Calculated properties

PBE0@PBE gives PbSnI6 (R3) (-2.4% uniaxial strain along [11-20]) a calculated minimum direct band gap of 2.082 eV.

GW (G₀W₀@PBE) predicts that hawleyite (CdS) has a calculated minimum direct band gap of 2.158 eV. In experiments on CdS (F-43m), the band gap is 2.42 eV (sphalerite, 298 K).

revPBE gives a freestanding sheet of SSeSn (ε_biax = +3% in plane) a calculated minimum direct band gap of 1.493 eV.

HSE06@PBE gives ordered Ge1.5Si1.5N4 (Pm) (-1% (010) biaxial strain) a calculated minimum direct band gap of 5.112 eV.

r2SCAN+D3(BJ) gives LiNbO6Sr3 (R-3c) a calculated minimum direct band gap of 3.864 eV.

DFT-PBEsol predicts that rock salt ClRb (Fm-3m) (-1.5% (001) biaxial strain) has a calculated minimum direct band gap of 4.959 eV. As measured, unstrained ClRb (Fm-3m) has a band gap of 8.29 eV.

mBJ predicts that InGaAl2N4 (I-42m) has a calculated minimum direct band gap of 2.779 eV.

HSE06@PBE gives a freestanding sheet of MoS2 (ε_biax = -1.2% in plane) a calculated minimum direct band gap of 2.510 eV.

DFT-PBEsol gives ordered Si0.5Sn0.5 (P63mc) (remark: doubtful: the gap is so narrow that the bands may be crossed or inverted) a calculated minimum direct band gap of 0.107 eV.

DFT-PBEsol gives 2H-CSi (P63mc) (+0.75% (10-10) biaxial strain) a calculated minimum direct band gap of 3.820 eV. When unstrained CSi (3C, F-43m) is measured, the smallest direct gap is 5.8 eV (X5v-X1c critical point transition, assigned with band calculation, reflectivity).

HSEsol predicts that AgO8Ta3 (Pmmn) has a calculated minimum direct band gap of 2.850 eV.

RPBE gives CaO6PbTi2 (P4/mmm) (at a pressure of 8 GPa) a calculated minimum direct band gap of 2.203 eV.